Calculated properties

polar o-ZrO2 with 12.5% of the cations replaced by Y and 3.12% of the O sites left vacant as compensation (coherent with the (001) plane of the polar phase at +2% biaxial strain, in its own most stable orientation, one SQS supercell (Zr28Y4O62)) was studied in r²SCAN+rVV10 (remark: not checked against measurements), where its shortest pseudocubic lattice parameter equals 5.044 Å, its median of the three pseudocubic lattice parameters equals 5.203 Å and its long-axis lattice parameter of the pseudocubic cell equals 5.388 Å.

Within LDA, orthorhombic antipolar ZrO2 (space group No. 61, Pbca) containing scandium on 6.25% and tungsten on 3.12% of its cation sites (σ = 0, single SQS configuration, Zr29Sc2WO64) (remark: not checked against measurements) is found to have a shortest pseudocubic lattice parameter of 4.975 Å, a median of the three pseudocubic lattice parameters of 5.022 Å and a long-axis lattice parameter of the pseudocubic cell of 5.199 Å.

Pbcn Hf0.5Zr0.5O2 (coherent with the (101) plane of the polar phase at +3% biaxial strain, in its own most stable orientation, one SQS supercell (Hf16Zr16O64)) was studied in LDA (remark: not checked against measurements), where its shortest pseudocubic lattice parameter equals 4.936 Å, its median of the three pseudocubic lattice parameters equals 5.147 Å and its long-axis lattice parameter of the pseudocubic cell equals 5.579 Å.

antipolar orthorhombic (Pbca) ZrO2 with Mg on 6.25% of the cation sites and compensating vacancies on 3.12% of the O sites (clamped to the polar phase's (111) plane at 0% biaxial strain, in its own lowest orientation, one quasi-random Zr30Mg2O62 cell) was studied in r²SCAN+rVV10 (remark: not checked against measurements), where its shortest pseudocubic lattice parameter equals 5.052 Å, its median of the three pseudocubic lattice parameters equals 5.118 Å and its long-axis lattice parameter of the pseudocubic cell equals 5.236 Å.

Within r2SCAN, antipolar orthorhombic (Pbca) Hf0.5Zr0.5O2 with N on 3.12% of the anion sites and compensating vacancies on 1.56% of the O sites (clamped to the polar phase's (111) plane at 0% biaxial strain, in its own lowest orientation, one quasi-random Hf16Zr16O61N2 cell) (remark: not checked against measurements) is found to have a shortest pseudocubic lattice parameter of 5.049 Å, a median of the three pseudocubic lattice parameters of 5.094 Å and a long-axis lattice parameter of the pseudocubic cell of 5.252 Å.

Within r²SCAN+rVV10, Er:HfO2 in the antipolar Pbca phase, 6.25 cation% Er, with compensating V_O on 1.56% of O sites (coherent with the (001) plane of the polar phase at +2% biaxial strain, in its own most stable orientation, one SQS supercell (Hf30Er2O63)) (remark: not checked against measurements) is found to have a shortest pseudocubic lattice parameter of 4.946 Å, a median of the three pseudocubic lattice parameters of 5.132 Å and a long-axis lattice parameter of the pseudocubic cell of 5.349 Å.

Within r2SCAN, (Al, P)-codoped t-HfO2 (P42/nmc) with dopants on 3.12% and 3.12% of cation sites, respectively (σ = 0, single SQS configuration, Hf30AlPO64) (remark: not checked against measurements; the tetragonal cell is distorted, and is tetragonal only on average) is found to have a shortest pseudocubic lattice parameter of 5.052 Å, a median of the three pseudocubic lattice parameters of 5.052 Å and a long-axis lattice parameter of the pseudocubic cell of 5.197 Å.

polar o-ZrO2 with 6.25% of the cations replaced by La and 1.56% of the O sites left vacant as compensation (coherent with the (111) plane of the polar phase at +3% biaxial strain, in its own most stable orientation, one SQS supercell (Zr30La2O63)) was studied in LDA (remark: not checked against measurements), where its shortest pseudocubic lattice parameter equals 5.103 Å, its median of the three pseudocubic lattice parameters equals 5.162 Å and its long-axis lattice parameter of the pseudocubic cell equals 5.230 Å.

the P21/c monoclinic phase of HfO2 with Y dopants on 3.12% of cation sites and P co-dopants on 3.12% (σ = 0, single SQS configuration, Hf30YPO64) was studied in HSE06 (remark: not checked against measurements), where its shortest pseudocubic lattice parameter equals 5.142 Å, its median of the three pseudocubic lattice parameters equals 5.170 Å and its long-axis lattice parameter of the pseudocubic cell equals 5.351 Å.

polar orthorhombic (Pca21) ZrO2 with Sr on 6.25% of the cation sites and compensating vacancies on 3.12% of the O sites (clamped to the polar phase's (001) plane at 0% biaxial strain, in its own lowest orientation, one quasi-random Zr30Sr2O62 cell) was studied in r²SCAN+rVV10 (remark: not checked against measurements), where its shortest pseudocubic lattice parameter equals 5.067 Å, its median of the three pseudocubic lattice parameters equals 5.134 Å and its long-axis lattice parameter of the pseudocubic cell equals 5.293 Å.

monoclinic (P21/c) HfO2 with Al on 6.25% of the cation sites, Gd on 6.25% of the cation sites and compensating vacancies on 3.12% of the O sites (stress-free, one quasi-random Hf28Al2Gd2O62 cell) was studied in r2SCAN (remark: not checked against measurements), where its shortest pseudocubic lattice parameter equals 5.121 Å, its median of the three pseudocubic lattice parameters equals 5.158 Å and its long-axis lattice parameter of the pseudocubic cell equals 5.344 Å.

Within LDA, tetragonal (P42/nmc) ZrO2:Sc,Cl with Sc at a cation-site fraction of 6.25% and Cl at an anion-site fraction of 3.12% (σ = 0, single SQS configuration, Zr30Sc2O62Cl2) (remark: not checked against measurements; the tetragonal cell is distorted, and is tetragonal only on average) is found to have a shortest pseudocubic lattice parameter of 5.065 Å, a median of the three pseudocubic lattice parameters of 5.081 Å and a long-axis lattice parameter of the pseudocubic cell of 5.171 Å.

Within PBEsol, polar o-Hf0.5Zr0.5O2 with 3.12% of the cations replaced by Sr and 1.56% of the O sites left vacant as compensation (coherent with the (001) plane of the polar phase at 0% biaxial strain, in its own most stable orientation, one SQS supercell (Zr16Hf15SrO63)) (remark: not checked against measurements) is found to have a shortest pseudocubic lattice parameter of 5.040 Å, a median of the three pseudocubic lattice parameters of 5.080 Å and a long-axis lattice parameter of the pseudocubic cell of 5.253 Å.

tetragonal (P42/nmc) HfO2 with Ba on 6.25% of the cation sites and W on 6.25% of the cation sites (stress-free, one quasi-random Hf28Ba2W2O64 cell) was studied in HSE06 (remark: not checked against measurements; the tetragonal cell is distorted, and is tetragonal only on average), where its shortest pseudocubic lattice parameter equals 5.133 Å, its median of the three pseudocubic lattice parameters equals 5.148 Å and its long-axis lattice parameter of the pseudocubic cell equals 5.224 Å.

Within r²SCAN+rVV10, orthorhombic antipolar ZrO2 (space group No. 61, Pbca) containing tin on 6.25% of its cation sites (coherent with the (001) plane of the polar phase at +2% biaxial strain, in its own most stable orientation, one SQS supercell (Zr30Sn2O64)) (remark: not checked against measurements) is found to have a shortest pseudocubic lattice parameter of 4.946 Å, a median of the three pseudocubic lattice parameters of 5.158 Å and a long-axis lattice parameter of the pseudocubic cell of 5.381 Å.

monoclinic (P21/c) HfO2 with Sr on 6.25% of the cation sites and Mo on 6.25% of the cation sites (stress-free, one quasi-random Hf28Sr2Mo2O64 cell) was studied in HSE06 (remark: not checked against measurements), where its shortest pseudocubic lattice parameter equals 5.157 Å, its median of the three pseudocubic lattice parameters equals 5.162 Å and its long-axis lattice parameter of the pseudocubic cell equals 5.396 Å.

Within r2SCAN, Ga:ZrO2 in the antipolar Pbca phase, 6.25 cation% Ga, with compensating V_O on 1.56% of O sites (coherent with the (001) plane of the polar phase at 0% biaxial strain, in its own most stable orientation, one SQS supercell (Zr30Ga2O63)) (remark: not checked against measurements) is found to have a shortest pseudocubic lattice parameter of 5.036 Å, a median of the three pseudocubic lattice parameters of 5.062 Å and a long-axis lattice parameter of the pseudocubic cell of 5.281 Å.

Within r²SCAN+rVV10, P21/c Hf0.25Zr0.75O2 with 6.25% of the cations replaced by Gd, charge-balanced by O vacancies at 1.56% site concentration (σ = 0, single SQS configuration, Zr23Hf7Gd2O63) (remark: not checked against measurements) is found to have a shortest pseudocubic lattice parameter of 5.165 Å, a median of the three pseudocubic lattice parameters of 5.223 Å and a long-axis lattice parameter of the pseudocubic cell of 5.325 Å.

Within PBEsol, lanthanum and tantalum co-doped o-HfO2 (Pbcn), dopant contents 6.25% La and 6.25% Ta of cation sites (coherent with the (001) plane of the polar phase at -2% biaxial strain, in its own most stable orientation, one SQS supercell (Hf28La2Ta2O64)) (remark: not checked against measurements) is found to have a shortest pseudocubic lattice parameter of 4.955 Å, a median of the three pseudocubic lattice parameters of 5.146 Å and a long-axis lattice parameter of the pseudocubic cell of 5.674 Å.

tetragonal (P42/nmc) Hf0.75Zr0.25O2 with Ge on 3.12% of the cation sites (stress-free, one quasi-random Hf23Zr8GeO64 cell) was studied in r²SCAN+rVV10 (remark: not checked against measurements), where its shortest pseudocubic lattice parameter equals 5.051 Å, its median of the three pseudocubic lattice parameters equals 5.051 Å and its long-axis lattice parameter of the pseudocubic cell equals 5.184 Å.

Gd:HfO2 in the antipolar Pbca phase, 12.5 cation% Gd, with compensating V_O on 3.12% of O sites (coherent with the (001) plane of the polar phase at 0% biaxial strain, in its own most stable orientation, one SQS supercell (Hf28Gd4O62)) was studied in LDA (remark: not checked against measurements), where its shortest pseudocubic lattice parameter equals 5.024 Å, its median of the three pseudocubic lattice parameters equals 5.066 Å and its long-axis lattice parameter of the pseudocubic cell equals 5.198 Å.

tetragonal (P42/nmc) ZrO2 with 12.5% Al on the cation sublattice and 3.12% compensating vacancies on the O sublattice, the dopants clustered on neighbouring sites (σ = 0, Zr28Al4O62 supercell) was studied in LDA (remark: not checked against measurements), where its shortest pseudocubic lattice parameter equals 5.012 Å, its median of the three pseudocubic lattice parameters equals 5.014 Å and its long-axis lattice parameter of the pseudocubic cell equals 5.109 Å.

Within r²SCAN+rVV10, polar orthorhombic (Pca21) HfO2 with Ce on 12.5% of the cation sites (coherent with the (001) plane of the polar phase at 0% biaxial strain, in its own most stable orientation, one SQS supercell (Hf28Ce4O64)) (remark: not checked against measurements) is found to have a shortest pseudocubic lattice parameter of 5.073 Å, a median of the three pseudocubic lattice parameters of 5.105 Å and a long-axis lattice parameter of the pseudocubic cell of 5.272 Å.

Within PBEsol, Ga:Hf0.5Zr0.5O2 in the antipolar Pbca phase, 12.5 cation% Ga, with compensating V_O on 3.12% of O sites (coherent with the (001) plane of the polar phase at -2% biaxial strain, in its own most stable orientation, one SQS supercell (Hf14Zr14Ga4O62)) (remark: not checked against measurements) is found to have a shortest pseudocubic lattice parameter of 4.913 Å, a median of the three pseudocubic lattice parameters of 5.139 Å and a long-axis lattice parameter of the pseudocubic cell of 5.193 Å.

P21/c Hf0.25Zr0.75O2 with 12.5% of the cations replaced by Sc, charge-balanced by O vacancies at 3.12% site concentration (σ = 0, single SQS configuration, Zr21Hf7Sc4O62) was studied in r2SCAN (remark: not checked against measurements), where its shortest pseudocubic lattice parameter equals 5.159 Å, its median of the three pseudocubic lattice parameters equals 5.192 Å and its long-axis lattice parameter of the pseudocubic cell equals 5.314 Å.

Within PBEsol, Tm:Hf0.5Zr0.5O2 in the antipolar Pbca phase, 18.8 cation% Tm, with compensating V_O on 4.69% of O sites (σ = 0, single SQS configuration, Hf13Zr13Tm6O61) (remark: not checked against measurements; a more distorted form of the stress-free antipolar phase is lower) is found to have a shortest pseudocubic lattice parameter of 5.088 Å, a median of the three pseudocubic lattice parameters of 5.127 Å and a long-axis lattice parameter of the pseudocubic cell of 5.206 Å.

Within LDA, orthorhombic antipolar HfO2 (space group No. 61, Pbca) containing titanium on 6.25% of its cation sites (coherent with the (001) plane of the polar phase at +2% biaxial strain, in its own most stable orientation, one SQS supercell (Hf30Ti2O64)) (remark: not checked against measurements) is found to have a shortest pseudocubic lattice parameter of 4.853 Å, a median of the three pseudocubic lattice parameters of 5.057 Å and a long-axis lattice parameter of the pseudocubic cell of 5.273 Å.

polar o-HfO2 with 12.5% of the cations replaced by Y and 3.12% of the O sites left vacant as compensation (coherent with the (001) plane of the polar phase at 0% biaxial strain, in its own most stable orientation, one SQS supercell (Hf28Y4O62)) was studied in PBEsol (remark: not checked against measurements), where its shortest pseudocubic lattice parameter equals 5.055 Å, its median of the three pseudocubic lattice parameters equals 5.106 Å and its long-axis lattice parameter of the pseudocubic cell equals 5.239 Å.

antipolar orthorhombic (Pbca) HfO2 with La on 12.5% of the cation sites and compensating vacancies on 3.12% of the O sites, with the dopants filling adjacent cation planes in turn, normal to the polar phase's b axis (stress-free, Hf28La4O62 cell) was studied in LDA (remark: not checked against measurements), where its shortest pseudocubic lattice parameter equals 5.039 Å, its median of the three pseudocubic lattice parameters equals 5.079 Å and its long-axis lattice parameter of the pseudocubic cell equals 5.211 Å.